Calculated properties

Calculations on a sheet of Sn2PtSe6 (space group R-3) (1 layer) with GLLB-SC (remark: doubtful) yield an orientationally averaged effective hole mass (harmonic average) of 0.573 m0.